First-principles data

Formula  Symmetry  System  Theory  Sn isomer shift relative to CaSnO3 or SnO2 [mm/s]  tin quadrupole splitting Δ [mm/s]  EFG tensor eigenvalue Vzz for Sn [×10²¹ V/m²]  ηQ(Sn)
Sn2RbBrCl4  I4/mcm  119Sn Mössbauer resonance  r2SCAN+rVV10  3.91  -1.22  12.9  0.95
Sn2Ga2Y5  Cmce  119Sn Mössbauer resonance  r²SCAN  1.92  -1.12  13.5  0.09
SnPd3Sc4  R-3m  119Sn Mössbauer resonance  r²SCAN  1.82  0.23  -2.74  0.00
VSnKTe4  Pm  119Sn Mössbauer resonance  r2SCAN+rVV10  2.02  0.06  -0.74  0.29
Sr2SnSe4  Ama2  119Sn Mössbauer spectrum  r2SCAN+rVV10  1.54  -0.30  3.53  0.38
Ca2Al2SnSi6O18(OH)2·2H2O  P21/c  119Sn Mössbauer spectrum  r²SCAN  -0.14  0.60  -6.64  0.74
SnGa3Ag4Sr2  P-4m2  119Sn Mössbauer resonance  r²SCAN  2.05  1.13  -13.6  0.00
Sn3Rh9Lu3Si2  P-62m  119Sn Mössbauer resonance  r²SCAN  1.42  -0.31  3.26  0.93
SnRuLa  C2/m  119Sn Mössbauer resonance  r²SCAN  1.82  1.66  -18.0  0.85
SnSc6P2S3  C2/m  119Sn Mössbauer resonance  r²SCAN  2.02  -0.92  10.8  0.34
Rb4Cd2PbSn  Amm2  119Sn Mössbauer spectrum  r²SCAN  2.08  0.42  -4.66  0.76
SnIn10S14  Pm  119Sn Mössbauer resonance  r²SCAN  3.67  0.52  -6.04  0.53